First-principles data

CaLa2CoO6 in R-3, neutral antisite Ca on the La sublattice (Ca(La)), 30-site supercell by r²SCAN => net spin magnetisation per cell 4 Bohr magnetons
ZrTaMo2S8 in P-6m2, As on the S site (As(S)) (site 1 of 4), 1 out of 32 by rev-vdW-DF2 => DOS near EF (about ±0.4 eV) 0.334 states/eV per atom
Sr2Ca3LaTe6 in C2/m, neutral antisite La on the Sr sublattice (La(Sr)), 36-atom simulation cell, with respect to the elemental phases by GGA-PBEsol => formation energy 0.48 eV
LaYAg2 in Fm-3m by vdW-DF => DOS near EF (about ±0.4 eV) 1.007 states/eV per atom
NbPt3 in Pmmn, (100) surface, 9.1 Å film by MS-B86bl (remark: doubtful: it includes the strain energy of another functional's geometry) => surface formation energy 1.98 J/m²
VSnS4(001) surface in P21/c, t_film = 12.4 Å by vdW-DF-cx (remark: doubtful: it includes the strain energy of another functional's geometry) => surface formation energy 0.51 J/m²
BaZnIn6 in P4/mmm by HISS => DOS near EF (about ±0.4 eV) 0.255 states/eV per atom
Ba2Bi2S5 in C2/m by HSE => shortest nearest-neighbor distance 2.763 Å